r²SCAN run on Ba3Fe2SnO9 (space group P-3m1) finished: elastic constant C44 = 84.60 GPa, largest spin moment on one atom = 3.412 μB, Poisson's ratio (Hill average) = 0.249, longitudinal speed of sound in a polycrystal = 6.451 km/s, transverse speed of sound in a polycrystal = 3.729 km/s, elastic Debye temperature = 526.1 K
vdW-DF2 run on MnAuZn2(100) (space group I-4m2), thickness t = 6.0 Å (remark: doubtful) finished: spin polarisation near the Fermi level = -27.71 %
PBEsol run on LaIrZn (space group Pnma) finished: volume = 20.0 Å³ per atom
PBEsol+DMFT run on Co3Zn2Ge2 (space group R-3m) finished: largest lasting moment of a d shell in the paramagnet = 0.223 μB, largest instantaneous moment of a d shell = 1.381 μB, mass enhancement of the quasiparticles = 1.373
r²SCAN run on ZrRhCuSi2(100) (space group I-4m2), thickness t = 7.5 Å finished: surface energy = 2.20 J/m²
r2SCAN+rVV10 run on zirconium orthogermanate (space group I4_1/a), Ni-on-Ge substitution (Ni(Ge)), substitution level 1/4 finished: substitution energy = 4.92 eV
PBEsol run on Sc3AgAl3Ge2 (space group P-62m) finished: lowest optical phonon at the zone centre (negative if imaginary) = 104.2 cm⁻¹
r2SCAN+SOC run on Cr3Si4(110) (space group I4/mmm), thickness t = 4.3 Å finished: magnetic moment = 0.27 μB per atom
r²SCAN run on Ta2MoCo (space group P4/mmm), (110) surface, 6.7 Å film finished: mean distance to the nearest neighbour = 2.617 Å, distance between the film's outermost nuclei = 4.456 Å, shortest distance between two atoms = 2.485 Å
LDA run on Hf2TiIrO8, (010) film, about 10 Å thick ({110} on the underlying tetragonal axes), with Se for the outermost O (remark: doubtful) finished: density of states within about 0.2 eV of the Fermi level = 0.254 states/eV per atom
PET-OMat-S (machine-learned potential) run on Sc2TiZn6 (space group P6/mmm) finished: bulk modulus = 82 GPa
HSE06 run on ScAgTe2(001) (space group P-42_1m), thickness t = 9.1 Å finished: electron affinity = 3.85 eV
PBEsol run on Rh3Pt (space group I4/mmm), (100) surface, 9.5 Å film finished: surface energy = 2.72 J/m²
HSE06 run on BaAsF(001) (space group Cmcm), thickness t = 10.7 Å finished: computed band gap = 0.00 eV
mBEEF run on YGaF6(001) (space group Fm-3m), thickness t = 16.2 Å finished: electron affinity = 3.70 eV
PBEsol run on TiAl3 (space group I4/mmm), Bi substituting for Ti (site 2 of 2), 12.5% Bi finished: density of states within about 0.4 eV of the Fermi level = 0.393 states/eV per atom
PBEsol run on VPd2NiGe2 (space group P21/m), (001) surface, 21.6 Å film finished: surface energy = 1.99 J/m²
PBEsol run on Al3BAsP3 (space group Cm) finished: volume = 18.7 Å³ per atom
PBEsol run on Ba3SrAu8Al4Sn4 (space group I4mm) finished: energy of mixing from BaAu2AlSn and SrAu2AlSn in the P4/nmm structure = 0.147 meV/atom
r²SCAN run on Pb6Se5 (space group C2/m), Bi substituting for Pb (site 2 of 2), 1 in 18 (remark: doubtful: the cells may differ in a second way, such as a distortion that only some of them made, so their differences needn't come from the stated change) finished: lattice constant a = 7.454 Å, lattice constant b = 12.85 Å, lattice constant c = 7.490 Å, mean distance from the doped site to its 5 nearest neighbours = 3.111 Å, change in volume per atom = 0.655 %
SOGGA run on Pt6Cu5Sb, (001) film, ca. 12 Å thick, in the ordered crystal's own setting, outermost Cu sites occupied by Ag finished: density of states within about 0.2 eV of the Fermi level = 0.459 states/eV per atom
r²SCAN run on Sr2CaTaO6 (space group C2/m) finished: mean distance from Sr to its 12 nearest neighbours = 2.974 Å
rVV10 run on Sb2Se2Te (space group R-3m), I-on-Te substitution (I(Te)), substitution level 1/7 finished: substitution energy = -0.40 eV
PET-OMat-S+D3(BJ) (machine-learned potential) run on LuAlNb2O8 (space group P1), Ta-on-Nb substitution (Ta(Nb)) (6-fold site), substitution level 1/6 finished: substitution energy = -1.09 eV